Simulation summary

| crystal | space group | theory | result |
|---|---|---|---|
| Y-Ni-Zn compound Y2Ni2Zn | C2/c | DFT-r2SCAN | mean Y Bader volume 16.3 Å^3; mean Ni Bader volume 19.7 Å^3; mean Zn Bader volume 19.9 Å^3 |
| Zn-In-Ga compound Zn2InGa6 | P4/mmm | DFT-r2SCAN | mean Zn Bader volume 16.8 Å^3; mean In Bader volume 23.7 Å^3; mean Ga Bader volume 18.0 Å^3 |
| strontium zinc neptunium oxide (SrZnNpO5) | C2/c | r2SCAN+U | mean Sr Bader volume 18.1 Å^3; mean Zn Bader volume 11.4 Å^3; mean Np Bader volume 14.0 Å^3; mean O Bader volume 15.7 Å^3 |
| yttrium technetium oxide (Y3TcO7) | C222_1 | DFT-r2SCAN | mean Y Bader volume 12.5 Å^3; mean Tc Bader volume 9.9 Å^3; mean O Bader volume 13.9 Å^3 |
| potassium chromium fluoride (KCr3F9) | Amm2 | r2SCAN+U | mean K Bader volume 22.6 Å^3; mean Cr Bader volume 8.1 Å^3; mean F Bader volume 15.1 Å^3 |
| paratellurite (tellurium dioxide) | - | DFT-r2SCAN | mean Te Bader volume 16.6 Å^3; mean O Bader volume 14.3 Å^3 |
| BaMg2RuGa | P4/mmm | DFT-r2SCAN | mean Ba Bader volume 30.3 Å^3; mean Mg Bader volume 11.2 Å^3; mean Ru Bader volume 47.4 Å^3; mean Ga Bader volume 26.5 Å^3 |
| TiIr2Al8 | Immm | DFT-r2SCAN | mean Ti Bader volume 12.4 Å^3; mean Ir Bader volume 36.9 Å^3; mean Al Bader volume 10.3 Å^3 |
| zirconium iridium silicide (Zr2Ir3Si) | R-3m | DFT-r2SCAN | mean Zr Bader volume 13.2 Å^3; mean Ir Bader volume 19.9 Å^3; mean Si Bader volume 10.9 Å^3 |
| CoAsTe | P2_13 | DFT-r2SCAN | mean Co Bader volume 11.9 Å^3; mean As Bader volume 18.9 Å^3; mean Te Bader volume 22.9 Å^3 |
| PtGeSe | P2_1/c | DFT-r2SCAN | mean Pt Bader volume 20.8 Å^3; mean Ge Bader volume 15.1 Å^3; mean Se Bader volume 21.8 Å^3 |
| La3Pt5 | C2/m | DFT-r2SCAN | mean La Bader volume 20.8 Å^3; mean Pt Bader volume 23.9 Å^3 |
| titanium tantalum vanadium oxide (TiTaV2O6) | P1 | r2SCAN+U | mean Ti Bader volume 8.3 Å^3; mean Ta Bader volume 9.2 Å^3; mean V Bader volume 9.5 Å^3; mean O Bader volume 12.3 Å^3 |
| barium gallium plutonium sulfide (Ba2GaPuS5) | Cmc2_1 | r2SCAN+rVV10 | mean Ba Bader volume 26.0 Å^3; mean Ga Bader volume 13.0 Å^3; mean Pu Bader volume 20.4 Å^3; mean S Bader volume 30.6 Å^3 |
| Y3SiS2 | P-3m1 | DFT-r2SCAN | mean Y Bader volume 15.7 Å^3; mean Si Bader volume 32.3 Å^3; mean S Bader volume 28.5 Å^3 |
| Ni2Zr3B2N3 | I4/mmm | DFT-r2SCAN | mean Ni Bader volume 10.3 Å^3; mean Zr Bader volume 11.6 Å^3; mean B Bader volume 6.3 Å^3; mean N Bader volume 12.8 Å^3 |
| Sr-Ni-Au-Ga compound SrNiAuGa2 | P4/nmm | DFT-r2SCAN | mean Sr Bader volume 18.2 Å^3; mean Ni Bader volume 17.1 Å^3; mean Au Bader volume 28.0 Å^3; mean Ga Bader volume 17.3 Å^3 |
| Tl2YNpO6 | Fm-3m | DFT-r2SCAN | mean Tl Bader volume 24.9 Å^3; mean Y Bader volume 12.5 Å^3; mean Np Bader volume 12.9 Å^3; mean O Bader volume 13.9 Å^3 |
| Tl4S3 | P21/c | r2SCAN+rVV10 | mean Tl Bader volume 27.4 Å^3; mean S Bader volume 28.1 Å^3 |
| Hf-Ti-Mn-Co compound HfTiMnCo | F-43m | DFT-r2SCAN | mean Hf Bader volume 13.6 Å^3; mean Ti Bader volume 10.1 Å^3; mean Mn Bader volume 16.5 Å^3; mean Co Bader volume 16.8 Å^3 |
| Ba10NiTi8NbO30 | I4/mmm | r2SCAN+U | mean Ba Bader volume 20.4 Å^3; mean Ni Bader volume 8.2 Å^3; mean Ti Bader volume 7.0 Å^3; mean Nb Bader volume 8.8 Å^3; mean O Bader volume 12.4 Å^3 |
| lutetium rhodium boride (LuRh4B4) | P4_2/nmc | DFT-r2SCAN | mean Lu Bader volume 13.0 Å^3; mean Rh Bader volume 14.8 Å^3; mean B Bader volume 7.7 Å^3 |
| ordered Hf0.5Zr4.5Al | P4/mmm | DFT-r2SCAN | mean Hf Bader volume 25.1 Å^3; mean Zr Bader volume 20.7 Å^3; mean Al Bader volume 25.0 Å^3 |
| cobalt vanadium oxide (CoVO4) | Cmcm | r2SCAN+U | mean Co Bader volume 7.2 Å^3; mean V Bader volume 7.6 Å^3; mean O Bader volume 12.3 Å^3 |
| Cr-Rh-Zn compound Cr2Rh9Zn | P4/mmm | DFT-r2SCAN | mean Cr Bader volume 9.5 Å^3; mean Rh Bader volume 14.8 Å^3; mean Zn Bader volume 10.4 Å^3 |
| Sr-Cu-Ag compound SrCu4Ag | Cmmm | DFT-r2SCAN | mean Sr Bader volume 18.0 Å^3; mean Cu Bader volume 15.3 Å^3; mean Ag Bader volume 21.7 Å^3 |
| silver nickel bromide (AgNiBr4) | P2/m | r2SCAN+U+rVV10 | mean Ag Bader volume 17.3 Å^3; mean Ni Bader volume 11.2 Å^3; mean Br Bader volume 30.7 Å^3 |
| Ni2Fe3Sn(PO4)6 | R3 | r2SCAN+U | mean Ni Bader volume 10.4 Å^3; mean Fe Bader volume 7.4 Å^3; mean Sn Bader volume 9.5 Å^3; mean P Bader volume 2.8 Å^3; mean O Bader volume 15.1 Å^3 |
| Ca-Pd-Al compound CaPd2Al3 | P6/mmm | DFT-r2SCAN | mean Ca Bader volume 13.7 Å^3; mean Pd Bader volume 27.2 Å^3; mean Al Bader volume 13.1 Å^3 |
| Li2PtP | R3m | DFT-r2SCAN | mean Li Bader volume 3.6 Å^3; mean Pt Bader volume 28.8 Å^3; mean P Bader volume 22.8 Å^3 |
| LiCmP4O12 | C2/c | DFT-r2SCAN | mean Li Bader volume 3.1 Å^3; mean Bader volume per curium atom 16.8 Å^3; mean P Bader volume 2.8 Å^3; mean O Bader volume 16.2 Å^3 |
| Dy-Au-Sn compound Dy2Au2Sn | P4_2/mnm | DFT-r2SCAN | mean Dy Bader volume 16.6 Å^3; mean Au Bader volume 26.6 Å^3; mean Sn Bader volume 29.2 Å^3 |